Calculated properties

[DFT-LDA] Fe3Ni3Se8 (space group C2/m), (001) in-plane biaxial strain of -4.5%: distance from Se to its farthest first-shell neighbor = 2.460 Å, strain along the (001) plane normal = 4.033 %
[DFT-LDA] TiSe2, sheet: electron affinity χ = 5.76 eV